Bi4Sc2Ba3 (space group C2/m) | DFT (PBEsol) (remark: without LO-TO splitting) | highest-frequency Γ mode without LO–TO splitting 237 cm-1
Co4Zr2HfSi4 (space group Imm2) | MACE-MPA-0 (machine-learned potential) | polycrystalline shear wave velocity 3.865 km s⁻¹ | θ_D^el 528.0 K
Rh4YSr2Sb3 (space group P-4m2) | MS0 | average DOS within approximately ±0.4 eV of the Fermi level 0.628 states/eV per atom
AlGa2P3 (space group Cm), V_Ga[0] defect (site 4 of 4), 36-atom cell | r2SCAN meta-GGA (remark: doubtful: the moment doesn't fit the electron count, so bands are partly filled on this k-mesh) | net spin magnetization integrated over the cell 2.773 Bohr magnetons | maximum spin magnetic moment on a single atom 0.374 Bohr magnetons
InLaPo2 (space group Amm2), (110) surface, 9.7 Å film | TM (remark: doubtful: it includes the strain energy of another functional's geometry) | γ_surf 0.52 J/m2
YCa4Se5 (space group I4/mmm) | HISS | calculated E_gap 0.00 eV
PdPtSc2, (110)-oriented film, about 9 Å thick | HISS+SOC (remark: doubtful) | average DOS within approximately ±0.2 eV of the Fermi level 0.427 states/eV per atom
La2Sb (space group Pnma), (001) surface, 5.2 Å film | HSE06 hybrid DFT | work function Φ 2.82 eV
Ni2CaP2O8 (space group R-3), Ba_Ca defect, 1 in 4 | SCAN+rVV10 | net spin magnetization integrated over the cell 0.000 Bohr magnetons | maximum spin magnetic moment on a single atom 1.702 Bohr magnetons
Sr2Ba2S3O (space group I4/mmm) | r2SCAN meta-GGA (remark: doubtful: two programs disagree under PBEsol) | hole effective mass m_h* harmonically averaged over directions 0.893 m₀
A15 Mo3Si (space group Pm-3n), In substituting for Si, 12.5% In | MS1 | average DOS within approximately ±0.4 eV of the Fermi level 0.476 states/eV per atom
CaPtGa2 (space group Cmcm), (010) surface, 15.1 Å film | r2SCAN meta-GGA | average DOS within approximately ±0.2 eV of the Fermi level 0.510 states/eV per atom